Simulation summary

We ran revPBE on the C(N) defect (site 3 of 3) in ordered Hf0.6Zr0.4N in Immm (20% C-doped) and found that its electronic density of states near the Fermi level (within about 0.4 eV) is 0.286 states/eV per atom.
We ran SCAN on Ni4MoTi in F-43m and found that its electronic density of states near the Fermi level (within about 0.4 eV) is 0.996 states/eV per atom, its near-EF spin polarization is 4.21 % and its maximum site-projected spin moment is 1.082 μB.
We ran WC on the As(Te) defect (site 2 of 4) in Pt4SSe3Te4 in P3m1 (25% As-doped) and found that its electronic density of states near the Fermi level (within about 0.4 eV) is 0.346 states/eV per atom.
We ran optB88-vdW on Hf3CN2 in P-3m1 and found that its electronic density of states near the Fermi level (within about 0.4 eV) is 0.251 states/eV per atom.
When the neutral Ni(Hf) defect in Ni2HfSrSb2 in R3m (24 atoms per supercell) is calculated with DFT (PBEsol) (remark: doubtful), the electronic density of states near the Fermi level (within about 0.4 eV) is 0.457 states/eV per atom.
We ran DFT (PBE) on PdAs2 in I4/mmm and found that its electronic density of states near the Fermi level (within about 0.4 eV) is 0.401 states/eV per atom.
When the Bi(Se) defect (site 3 of 4) in TiZrHf2Se8 in P-3m1 (3.12% Bi-doped) is calculated with DFT-LDA, the electronic density of states near the Fermi level (within about 0.4 eV) is 0.274 states/eV per atom.
When the Mo(W) defect (site 2 of 2) in ReW2NbS8 in Pmm2 (1 out of 4) is calculated with GFN1-xTB (tight binding) (remark: doubtful: it relaxed to a cell whose proportions differ from the given one's by over 8%), the electronic density of states near the Fermi level (within about 0.4 eV) is 0.485 states/eV per atom.
We ran DFT (PBE) on ZrHfGe2S8 in P422 and found that its electronic density of states near the Fermi level (within about 0.4 eV) is 0.117 states/eV per atom.
When a neutral Ti vacancy in Sc3TiN4 in Pm-3m (32-atom cell) is calculated with DFT (PBEsol) (remark: doubtful: the average over energy may be far from the value at the Fermi level itself, and can even change the other way), the electronic density of states near the Fermi level (within about 0.4 eV) is 0.033 states/eV per atom.
We ran r2SCAN meta-GGA on W2NbTaS8 in Imm2 and found that its electronic density of states near the Fermi level (within about 0.4 eV) is 0.331 states/eV per atom.
When Ti3TaSi4 in Pmmm is calculated with DFT (PBE), the electronic density of states near the Fermi level (within about 0.4 eV) is 0.609 states/eV per atom.
We ran r2SCAN meta-GGA on MoW2Si6 in C2/m and found that its electronic density of states near the Fermi level (within about 0.4 eV) is 0.099 states/eV per atom.
We ran AM05 on the Mn(Fe) defect (13-fold site) in Fe2P in P4/nmm (6.25% Mn-doped) and found that its electronic density of states near the Fermi level (within about 0.4 eV) is 1.011 states/eV per atom, its near-EF spin polarization is -53.11 %, its net spin magnetic moment per cell is 23.09 μB and its maximum site-projected spin moment is 2.395 μB.
We ran DFT-LDA on SnO in Pmmn (-1.6% biaxial strain in the (100) plane) (remark: doubtful) and found that its electronic density of states near the Fermi level (within about 0.4 eV) is 0.055 states/eV per atom.
When NiIr2RuSi8 in Cmmm is calculated with rev-vdW-DF2, the electronic density of states near the Fermi level (within about 0.4 eV) is 0.355 states/eV per atom.